Calculated properties

crystal & symmetry & case & method & remark & result \\
\hline
cuprite cuprous oxide & - & Re$_\text{Cu}$ & r2SCAN with HSE06 band edges & such peaks were too low in GaN & luminescence band maximum for radiative capture of a hole by the defect with charge 0 1.13 eV \\
Rh(hfac)(CO)2 adsorbed on Rh(111) precovered with 4.5 C2H5 per nm² & - & 1.57 nm² cell, hfac: hexafluoroacetylacetonate & rev-vdW-DF2 & this method missed its lab check on clean surfaces & chemisorption or physisorption energy (negative if bound) -2.30 eV; change in adsorption energy relative to the clean surface (positive = weaker binding) 1.08 eV \\
Ir(C2H4)2Cp adsorbed on Ir(111) precovered with 1.9 (Cp) per nm² & - & 1.61 nm² cell & RPBE//rev-vdW-DF2 & the same calculation in rev-vdW-DF2 missed its lab check on clean surfaces; the layer has a lower arrangement that the search missed & formation energy (against Ir(C2H4)2Cp(g)) 0.43 eV \\
hafnium nitride & #225 & Cr interstitial migration & PBEsol on r2SCAN geometries & not checked against measurements & 3D migration barrier 0.94 eV; formation energy of the highest transition state for Cr migration, referenced to bulk Cr 9.12 eV \\
monolayer hexagonal BN (h-BN), freestanding & - & recoil ejection of B from the surface, T = 0 K, cell area A = 4.06 nm², outward recoil ⊥ surface, outermost B bound to 3 substrate N atoms & DFT-r2SCAN & - & pre-kick mean B-N bond length to the surface 1.44 Å; Bader charge on the kicked B atom before the kick 2.22 e; average Bader charge on the bonded N neighbours prior to recoil -2.22 e \\
an SnS-type monolayer of PbGeSe2 (Ge and Se above, Pb and Se below) & - & relaxed from a polar start & DFT-r2SCAN & not checked against measurements & armchair-direction cell parameter 4.564 Å; lattice constant along the zigzag direction 4.090 Å; height difference h between the uppermost and lowermost atomic planes 2.74 Å; in-plane polar displacement of the cations along the armchair (AC) direction 0.422 Å; in-plane electric polarisation (P_2D) 324 pC/m; electrostatic potential step ΔV (upper minus lower vacuum) -1.107 V \\
H2O adsorbed on Ni-terminated δ-Ni2Si(100) (axes b < a < c) precovered with 15.3 Si per nm² & - & 1.05 nm² cell & rev-vdW-DF2 & - & nearest-neighbour O_ads–Si_surf distance 2.11 Å; maximum O-H bond length within the adsorbate 0.99 Å \\
second intermediate (Int2) in aqueous F⁻ cleavage of the Si-O bond in the SiF$_{3}$-OSiH$_{3}$ SiO$_{2}$ cluster model & - & 1 further explicit water, etchant at 1 mol/L, associative path; at this point: adduct & B3LYP-D4/C-PCM & - & d(Si–O) for the bond to the leaving group 1.696 Å \\
Si(001) with an overlayer of Si$_{4}$O$_{5}$N$_{2}$ & - & added F atom (bonded to 1 Si at 1.58 Å; 3.9 Å into the amorphous Si4O5N2 from the interface) at an O vacancy with added 2 F (charge 0; 1.5 Å into the amorphous Si4O5N2 from the interface) in a stack & PBEsol ΔSCF on HSE06 geometries & atoms' shifts narrowly missed their lab check; one small model of the interface & F 1s peak position in binding energy (zero at the Si VBM, one-point experimental calibration) 686.14 eV \\
self-trapped holes (a peroxide at charge +2) in amorphous In-Ga-Zn oxide (In:Ga:Zn = 1:1:2) & - & - & DFT-r2SCAN & a learned potential made the glass; not checked against measurements, and a related check on crystals missed & std. dev. over VBM sites of the (+2/0) CTL above the VBM 0.13 eV \\
bare Au(111) substrate & - & ordered monolayer of the alkyne C14H26 (R-C≡CH → RCC* + ½ H2, R = dodecyl), coverage 4.58 molecules nm⁻², 1 per surface cell & rev-vdW-DF2 & this kind of calculation missed its lab check; such changes were mostly too negative; without the herringbone reconstruction & overlayer-induced change in work function ΔW -2.21 eV \\
amorphous Si$_{2}$N$_{2}$O surface with 1.7 NH$_{2}$/nm², 3.4 OH/nm² and 3.4 NH/nm² & - & etch step (*NH)(*O)Si(OH)2 + H2O(g) + H2O(g) → (*O)Si(OH)3 + *NH2 + H2O(g) (H2O breaking the Si-N back bond, with a second H2O as the proton's relay; once the site has reacted with 1 H2O), at the Si atom initially coordinated to three O at 1.62, 1.63 and 1.66 Å and one N at 1.71 Å, breaking the 1.71 Å bond, 1.18 nm² supercell & rev-vdW-DF2//r2SCAN+rVV10 & not checked against measurements; its edge-sharing tetrahedra may be unusually reactive; one patch of a glass that a learned potential made; one site of one small amorphous model; the surface is metastable, as it has a lower form & overall reaction energy (isolated reactants to isolated products) 0.74 eV; energy change on forming the adsorbed products from the separated reactants 0.15 eV; E$_{des}$ of the gaseous product 0.58 eV \\
reactant complex of the gas-phase oxidative addition NbCp(CO)3 + CH3CH2I → Nb(C2H5)CpI(CO)3 & - & 2S+1 = 1 & r2SCAN-D4//ωB97X-D3(BJ) & not checked against measurements & 298 K enthalpy referenced to the isolated reactants -105.2 kJ mol⁻¹ \\
vapor-phase protonolysis of Zr(N(CH$_{3}$)$_{2}$)4 with N$_{2}$H$_{4}$, yielding Zr(N(CH$_{3}$)$_{2}$)3(NH$_{2}$NH) + HN(CH$_{3}$)$_{2}$ & - & - & ωB97X-D3(BJ) & - & molar activation entropy from infinitely separated reactants along the singlet reaction path at 1 bar and 298 K -200.9 J/(mol K); zero-point energy correction to the activation enthalpy from separated reactants (singlet pathway) -0.4 kJ mol⁻¹ \\
beta-silicon nitride & - & (Al$_\text{Si}$–v$_\text{N}$) defect complex, charge -1, Cs symmetry, local vibrational mode: the highest of 2, mostly of atoms other than the defect's Al, in a phonon gap & HSE06 at r2SCAN's lattice & its lab check passed, but had no case like this & harmonic frequency 829 1/cm \\
gaseous ZrEt4 & - & name: tetraethylzirconium & binary-encounter-Bethe (BEB) theory on G0W0 levels//ωB97X-D3(BJ) & not checked against measurements & peak total electron-impact ionisation cross-section 31.4 Å²; electron impact energy at maximum σ$_{ion}$ 69 eV \\
interstitial Sb in amorphous La$_{2}$O$_{3}$ & - & q = +5, midgap Fermi level, mean over the most stable site in each supercell & PBEsol on r2SCAN geometries & not checked against measurements; a learned potential made the glass; charge or spin leaves the guest in some cells; an electronic state is unsure; the glass settled further in some cells & solution energy with bulk antimony as the reference state 1.69 eV; solution energy relative to a free Sb atom -1.41 eV \\
wurtzite AlN & P63mc & Mg on Al's site next to S on N's site, in its lowest form at each charge & DFT-r2SCAN & not checked against measurements & relaxation volume in charge state +1 with the Fermi level at the valence band maximum 16.4 Å^3; relaxation volume in charge state +1 with the Fermi level at the conduction band minimum 23.2 Å^3; change in formation energy per unit tensile biaxial strain in the (001) plane for charge state +1 with the Fermi level at the valence band maximum -289 meV/%; lowest slope of formation energy vs. tensile strain among defect orientations, uniaxial stress along [100], charge +1, Fermi level at the valence band maximum -120 meV/%; strain coefficient of the formation energy (tension positive) for uniaxial loading along [100] with free lateral relaxation, most positive over orientations, charge +1, Fermi level at E$_{V}$ -94 meV/% \\
gallium arsenide & #216 & arsenic on the gallium sublattice at the Ga-core Lomer dislocation, Burgers vector 1/2⟨110⟩, line along ⟨110⟩, glide plane (001), core structure: 5/7 ring, one defect per 16.0 Å of line & HSE06 on r2SCAN geometries & the same calculation in r2SCAN missed its lab check in Si; includes the potential of a charged line, which depends on the cell; the crystal between the cell's cores is strongly sheared & E$_{b}$ to the dislocation (E$_{b}$ > 0 attractive), E$_{F}$ − E$_{VBM}$ = 0.28 eV 2.18 eV; E$_{b}$ to the dislocation (E$_{b}$ > 0 attractive), E$_{F}$ − E$_{VBM}$ = 0.69 eV 1.99 eV \\
Al at the Σ5 (210)[001] symmetric tilt grain boundary in bcc W & - & substituting on the most open W site, one solute atom per 0.90 nm² & DFT-r2SCAN & this method missed its lab check & E$_{seg}$ relative to a substitutional site in bulk W (negative if bound) -0.19 eV \\
macedonite (lead titanate) & - & Pt$_\text{Ti}$ & DD-RSH-CAM & spin-orbit coupling matters here, and is left out; less sure for a partly filled d or f shell & charge-state transition level (+/0) referenced to the VBM 0.65 eV; charge-state transition level (+/0) under the CBM 3.21 eV; charge-state transition level (0/2−) referenced to the VBM 1.73 eV; charge-state transition level (0/2−) under the CBM 2.13 eV; charge-state transition level (2−/4−) referenced to the VBM 2.37 eV; charge-state transition level (2−/4−) under the CBM 1.49 eV \\
SnSSe over HfSe$_{2}$ (Se, Sn and S planes from the bottom up) under AbC AbC-to-AbC BcA sliding & - & site letters run upward, cations lowercase and anions uppercase, layers constrained to equal in-plane lattice constants & DFT (LDA) & not checked against measurements & peak interlayer shear stress (AbC AbC start) 472 MPa \\
non-crystalline In–Ga–Zn oxide with [In]:[Ga]:[Zn] = 3:2:1 & - & O atom (neighbours In at 2.06 Å (which has 5 O), In at 2.07 Å (5 O), In at 2.08 Å (6 O); 2.41 Å from the defect) at an O vacancy (charge +2; the missing O was bonded to 4 In; nearest metals In at 2.4 Å, In at 2.4 Å, In at 2.6 Å, In at 2.7 Å and Ga at 3.3 Å) & HSE06 ΔSCF on r2SCAN geometries & not checked against measurements; a learned potential made the glass; includes a lasting rearrangement of the glass; without the cell's charged background, about 0.2 eV higher per unit of positive charge & O 1s core-level binding energy shift relative to the O average in the defect-free film -0.26 eV \\
fluorosilicate glass (SiOF) with 7% F (modelled as Si36F8O68) & - & reaction Si-F + H2S → Si-SH + HF of one molecule with one Si-F bond, at one 1.58 Å bond picked as typical, with the attacked Si bonded to F at 1.58, O at 1.61, O at 1.61 and O at 1.61 Å, and the leaving F to 1 Si & r2SCAN+rVV10 & this method missed its lab check on reaction energies; the glass is a bond-switching model & energy of reaction (referenced to the free gas and pristine glass, with the byproduct desorbed to the gas phase, negative when favorable) 1.00 eV \\
bilayer of GaSe-type GaInS2 (S-Ga-In-S from the bottom) on HfSe2 sliding from AbC AbbA to AbC BccB stacking & - & site letters run upward, cations lowercase and anions uppercase, layers constrained to equal in-plane lattice constants & rev-vdW-DF2 & not checked against measurements; sensitive to the choice of valence shells & interlayer binding energy (in AbC AbbA stacking) 17.86 meV/Å²; sliding barrier out of AbC AbbA stacking 27.51 meV per unit cell; area-normalized sliding barrier for sliding away from AbC AbbA stacking 2.278 meV Å⁻²; interlayer sliding barrier for sliding away from AbC BccB stacking 6.45 meV per unit cell; peak interlayer shear stress (out of AbC AbbA stacking) 458 MPa \\
Si2H6 adsorbed on Si-terminated tetragonal MoSi2(112) precovered with 3.6 (Cp) per nm² & - & 1.65 nm² cell & optB88-vdW//rev-vdW-DF2 & the same calculation in rev-vdW-DF2 missed its lab check on clean surfaces; the search may have missed a lower arrangement of the layer; the clean surface's cell may differ in width & change in adsorption energy relative to the clean surface (positive = weaker binding) 0.02 eV \\
monoclinic hafnium oxide & #14 & (v$_\text{O}$–v$_\text{O}$) defect complex, O sites with 4 Hf ligands, mean bond length 2.20 Å, and 4 Hf ligands, mean bond length 2.20 Å, net spin moment 1 μB when the charge is -1 and 0 μB when it is -2 & DFT-r2SCAN & the spin is unsure & configuration-coordinate difference ΔQ between the q = -1 and q = -2 equilibrium geometries 1.70 amu^½ Å; maximum ionic displacement between the -1 and -2 charge states 0.06 Å \\
tungsten trioxide & #14 & Ce$_\text{W}$ & DFT-HSE06 & - & minimum Ce–O interatomic distance in charge state +2 2.05 Å; displacement of Ce from the lattice site in charge state +2 0.07 Å; minimum Ce–O interatomic distance in charge state 0 2.04 Å; displacement of Ce from the lattice site in charge state 0 0.14 Å; minimum Ce–O interatomic distance in charge state -2 2.04 Å; displacement of Ce from the lattice site in charge state -2 0.11 Å \\
cation-codoped polar orthorhombic ZrO$_{2}$ containing Ba (6.25% of cation sites) and Nb (12.5% of cation sites) & - & σ = 0, Zr$_{26}$Nb$_{4}$Ba$_{2}$O$_{64}$ SQS (one configuration), homogeneous P reversal through P4_2/nmc & r2SCAN+rVV10 & - & average displacement of the anions with respect to the cations 0.593 Å; effective anion charge averaged over the switching path -1.93 e \\
H at an interstitial site in amorphous In-W-Zn oxide (In:W:Zn = 3:1:2 at. ratio) & - & site average & HISS & a learned potential made the glass; not checked against measurements; leaves out levels buried in the valence band, so may be too shallow & ε$_{KS}$ − ε$_{CBM}$ for the occupied defect state, charge -1, hydroxyl with two trapped electrons beside it -1.98 eV \\
amorphous InGaO_x (In/Ga = 1/5) & - & O atom (bonded to 3 Ga at 1.88 to 2.18 Å), undefected host, quenched structure no. 4 & r2SCAN with semicore states & such values missed their lab check; a learned potential made the glass & ¹⁷O NMR quadrupolar coupling parameter C_Q 4.17 MHz \\
surface reaction Ru(acac)2(CO)$_{2}$* -> Ru(acac)(CO)$_{2}$* + acac* on the (0001) surface of Ru precovered with 5.7 CO per nm² & - & 1.59 nm² cell, acac: acetylacetonate & harmonic transition-state theory on optB88-vdW//rev-vdW-DF2 & the same calculation in rev-vdW-DF2 missed its lab check on clean surfaces' barriers; a lower path may have been missed; any barrier to entering the layer is left out; DFT didn't follow the whole path; may be too fast, as any rise to the separated fragments isn't counted & log10 of the reactive sticking probability at 300 °C, assuming no blocking by the layer 0.0 \\